GGA-PBE gives GeSi (space group P-3m1, no. 164) an arithmetic mean of the Voigt and Reuss shear moduli of 55.69 GPa, a polycrystalline Young's modulus (Hill) of 133.4 GPa, an elastic stiffness coefficient c$_{11}$ of 155.3 GPa, an elastic stiffness coefficient c$_{12}$ of 39.79 GPa and an elastic stiffness coefficient c$_{13}$ of 25.41 GPa.

SevenNet-0 (machine-learned potential) predicts that Cd$_3$Ga$_2$O$_6$ (space group R3m, no. 160) has an arithmetic mean of the Voigt and Reuss shear moduli of 15.21 GPa, a polycrystalline Young's modulus (Hill) of 43.74 GPa, an elastic stiffness coefficient c$_{11}$ of 125.1 GPa, an elastic stiffness coefficient c$_{12}$ of 110.9 GPa, an elastic stiffness coefficient c$_{13}$ of 96.24 GPa and an elastic stiffness coefficient c$_{33}$ of 217.9 GPa.

MACE-MPA-0 (machine-learned potential) gives Cu$_3$KO$_2$ (space group R-3m, no. 166) an arithmetic mean of the Voigt and Reuss shear moduli of 4.12 GPa, a polycrystalline Young's modulus (Hill) of 11.92 GPa, an elastic stiffness coefficient c$_{11}$ of 57.36 GPa, an elastic stiffness coefficient c$_{12}$ of 47.10 GPa, an elastic stiffness coefficient c$_{13}$ of 23.74 GPa and an elastic stiffness coefficient c$_{33}$ of 44.33 GPa.

PBE+D3(BJ) gives Mo$_2$S$_3$Se (space group P3m1, no. 156) an arithmetic mean of the Voigt and Reuss shear moduli of 44.84 GPa, a polycrystalline Young's modulus (Hill) of 108.1 GPa, an elastic stiffness coefficient c$_{11}$ of 220.0 GPa, an elastic stiffness coefficient c$_{12}$ of 51.17 GPa and an elastic stiffness coefficient c$_{13}$ of 11.70 GPa.

Stillinger-Weber (force field) predicts that CdHg$_5$S$_3$Te$_3$ (space group P3m1, no. 156) has an arithmetic mean of the Voigt and Reuss shear moduli of 17.55 GPa, a polycrystalline Young's modulus (Hill) of 47.25 GPa, an elastic stiffness coefficient c$_{11}$ of 72.72 GPa, an elastic stiffness coefficient c$_{12}$ of 40.17 GPa, an elastic stiffness coefficient c$_{13}$ of 37.80 GPa and an elastic stiffness coefficient c$_{33}$ of 83.53 GPa.

PET-OMat-S (machine-learned potential) predicts that CoNiPdPt (space group Pmmm, no. 47) has an arithmetic mean of the Voigt and Reuss shear moduli of 85.64 GPa, a polycrystalline Young's modulus (Hill) of 221.0 GPa, a ν (Hill average) of 0.290, a v$_L$ (polycrystal) of 4.706 km s⁻¹, a v$_t$ (polycrystal) of 2.558 km s⁻¹ and a Debye temperature (elastic) of 358.7 K.

SevenNet-l3i5 (machine-learned potential) gives B1 lanthanum nitride an arithmetic mean of the Voigt and Reuss shear moduli of 46.06 GPa, a polycrystalline Young's modulus (Hill) of 123.3 GPa, an elastic stiffness coefficient c$_{11}$ of 162.4 GPa, an elastic stiffness coefficient c$_{12}$ of 109.1 GPa, an elastic stiffness coefficient c$_{44}$ of 66.43 GPa and a ν (Hill average) of 0.338.

PET-OMat-S (machine-learned potential) predicts that BIn$_4$Sb$_5$ (space group R3m, no. 160) has an arithmetic mean of the Voigt and Reuss shear moduli of 16.99 GPa, a polycrystalline Young's modulus (Hill) of 44.93 GPa, an elastic stiffness coefficient c$_{11}$ of 61.39 GPa, an elastic stiffness coefficient c$_{12}$ of 33.32 GPa, an elastic stiffness coefficient c$_{13}$ of 26.30 GPa and an elastic stiffness coefficient c$_{33}$ of 85.12 GPa.

MACE-MPA-0 (machine-learned potential) predicts that Al$_2$O$_6$SnSr (space group P-3m1, no. 164) has an arithmetic mean of the Voigt and Reuss shear moduli of 44.99 GPa, a polycrystalline Young's modulus (Hill) of 122.5 GPa, an elastic stiffness coefficient c$_{11}$ of 164.8 GPa, an elastic stiffness coefficient c$_{12}$ of 115.0 GPa, an elastic stiffness coefficient c$_{13}$ of 140.0 GPa and an elastic stiffness coefficient c$_{33}$ of 273.2 GPa.

GGA-PBEsol gives CaZnF4 (space group Cmmm) an arithmetic mean of the Voigt and Reuss shear moduli of 28.87 GPa and a polycrystalline Young's modulus (Hill) of 78.12 GPa.

PET-OMAD-S (machine-learned potential) gives Ga$_3$In$_2$Sb$_5$ (space group R3m, no. 160) an arithmetic mean of the Voigt and Reuss shear moduli of 22.53 GPa, a polycrystalline Young's modulus (Hill) of 57.86 GPa, an elastic stiffness coefficient c$_{11}$ of 77.82 GPa, an elastic stiffness coefficient c$_{12}$ of 28.44 GPa, an elastic stiffness coefficient c$_{13}$ of 25.36 GPa and an elastic stiffness coefficient c$_{33}$ of 88.04 GPa.

PET-OMat-S (machine-learned potential) gives CTaV (space group P3m1, no. 156) an arithmetic mean of the Voigt and Reuss shear moduli of 94.80 GPa, a polycrystalline Young's modulus (Hill) of 248.8 GPa, an elastic stiffness coefficient c$_{11}$ of 402.4 GPa, an elastic stiffness coefficient c$_{12}$ of 122.9 GPa, an elastic stiffness coefficient c$_{13}$ of 134.9 GPa and an elastic stiffness coefficient c$_{33}$ of 397.5 GPa.

PET-OMAD-S (machine-learned potential) gives TaNbC2 (space group P4/mmm) an arithmetic mean of the Voigt and Reuss shear moduli of 142.4 GPa, a polycrystalline Young's modulus (Hill) of 367.1 GPa, an elastic stiffness coefficient c$_{11}$ of 471.3 GPa, an elastic stiffness coefficient c$_{12}$ of 264.6 GPa, an elastic stiffness coefficient c$_{13}$ of 132.9 GPa and an elastic stiffness coefficient c$_{33}$ of 603.0 GPa.

SevenNet-0+D3(BJ) (machine-learned potential) predicts that Hg$_2$STe$_6$Zn$_5$ (space group R3m, no. 160) has an arithmetic mean of the Voigt and Reuss shear moduli of 10.97 GPa, a polycrystalline Young's modulus (Hill) of 30.53 GPa, an elastic stiffness coefficient c$_{11}$ of 63.13 GPa, an elastic stiffness coefficient c$_{12}$ of 38.28 GPa, an elastic stiffness coefficient c$_{13}$ of 36.15 GPa and an elastic stiffness coefficient c$_{33}$ of 78.54 GPa.

LDA predicts that InScN2 (space group P3m1) has an arithmetic mean of the Voigt and Reuss shear moduli of 46.50 GPa, a polycrystalline Young's modulus (Hill) of 125.8 GPa, an elastic stiffness coefficient c$_{11}$ of 232.5 GPa, an elastic stiffness coefficient c$_{12}$ of 131.6 GPa and an elastic stiffness coefficient c$_{13}$ of 112.5 GPa.

PET-OMAD-S (machine-learned potential) gives GaB5N3As3 (space group Cm) an arithmetic mean of the Voigt and Reuss shear moduli of 103.8 GPa and a polycrystalline Young's modulus (Hill) of 256.8 GPa.